Computed values

Crystal, Symmetry, System, Functional, Theoretical band gap [eV], measured
rock-salt HfN, Fm-3m, -, hybrid DFT (HSE06), 0.00, "band gap = 0 eV (a metal, no gap)"
orthorhombic MgSe2Zn, Pna21, -, DFT (PBEsol), 1.94, -
triclinic Br4ClIIn2, P1, -, DFT-LDA, 2.10, -
monoclinic CaO4Sr, C2, +3% biaxial strain in the (001) plane, PBE0, 5.83, -